DFT results

| compound | case | functional | H − H(I-4m2) [meV/atom] |
|---|---|---|---|
| zinc-blende SnGe | under 4 GPa pressure | PBE | 17.67 |